DFT results

When the (101) surface of tetragonal intermetallic HfTaAg [P4/nmm] (12.8 Å film) is calculated with DFT-PBEsol, the N(E) within ~0.2 eV of EF is 0.956 states/eV per atom.

When the (100) surface of Ir2Si [Pnma] (13.1 Å film) is calculated with DFT-r2SCAN, the N(E) within ~0.2 eV of EF is 0.553 states/eV per atom.

When a neutral Rh monovacancy (VRh) in tetragonal LaRhPdSbAs [P4/nmm] (30-atom cell) is calculated with r2SCAN+SOC, the N(E) within ~0.4 eV of EF is 0.415 states/eV per atom.

We ran DFT-PBEsol on the (112̄0) surface of rhombohedral In₂TeSe [R3̄m] (8.5 Å film) and found that its N(E) within ~0.2 eV of EF is 0.265 states/eV per atom.

We ran PET-OMAD-S (machine-learned potential) on monoclinic Mg₃ZnW₄N₈ (magnesium zinc tungsten nitride) [C2/m] and found that its shear sound speed (polycrystalline) is 4.018 km s⁻¹ and its elastic-constant Debye temperature TD is 621.5 K.

When Cs4Se2TeS3 [P1] is calculated with DFT (LDA) (remark: doubtful: it includes the strain energy of another functional's geometry), the formation energy referenced to the Cmc21 phases of Cs₂SeS₂ and Cs₂SeTe₂ is 17.00 meV per atom.

We ran SCAN+rVV10 on a Sb dopant on a W site (SbW) (site 2 of 3) in orthorhombic TaW₃N₄ (tantalum tungsten nitride) [Pmm2] (1 in 12) and found that its N(E) within ~0.4 eV of EF is 0.321 states/eV per atom.

When the (112̄0) surface of rhombohedral RbNbCl₆ (rubidium niobium chloride) [R3̄m] (14.4 Å film) is calculated with DFT-PBEsol, the E_vac − E_CBM is 5.27 eV.

We ran DFT-PBEsol on monoclinic Sc₆Sb₃AsSe₂ [C2/m] and found that its cell volume per atom is 22.0 Å^3/atom.

We ran AM05 on the (010) surface of orthorhombic PdCrO₄ (palladium chromium oxide) [Cmmm] (9.5 Å film) and found that its work function is 6.14 eV.

We ran DFT-PBEsol on orthorhombic ZrTiNb₂Si₈ (zirconium titanium niobium silicide) [C222] and found that its N(E) within ~0.4 eV of EF is 0.270 states/eV per atom and its formation energy referenced to the F222 phases of TiNbSi₄ and ZrNbSi₄ is 2.512 meV per atom.

We ran DFT-r2SCAN on a neutral P monovacancy (VP) in tetragonal BaRuRhP₂ (barium ruthenium rhodium phosphide) [I4̄m2] (25-atom cell) and found that its average outward breathing displacement of the defect's nearest neighbours is 0.035 angstrom and its maximum host-atom displacement is 0.074 angstrom.

When a neutral C monovacancy (VC) in hexagonal Al₂C (aluminum carbide) [P6₃/mmc] (54-atom cell) is calculated with SCAN+rVV10, the N(E) within ~0.4 eV of EF is 0.152 states/eV per atom.

When the (100) surface of monoclinic intermetallic Au₅Cu₄Ga₂ [C2/m] (4.3 Å film) is calculated with DFT (LDA) (remark: doubtful: it includes the strain energy of another functional's geometry), the surface energy σ is 1.84 J/m2.

We ran DFT-r2SCAN on Ga substituting for Si (site 3 of 3) in Y2Ir3Si5 [C2/c] (1 in 20) and found that its unit-cell parameter a is 12.85 angstrom, its b is 9.954 angstrom, its unit-cell parameter c is 5.812 angstrom, its average distance from the dopant site to its 5 nearest neighbors is 2.534 angstrom and its relative change in volume per atom is 0.419 %.

We ran SevenNet-0 (machine-learned potential) on the (10-10) surface of TaCrN [P31m] (8.7 Å film) and found that its surface energy σ is 1.98 J/m2.